Calculated properties

Within DFT-HSE06, Li3BrCl2 in P-3m1 is found to have a calculated electronic band gap of 6.38 eV.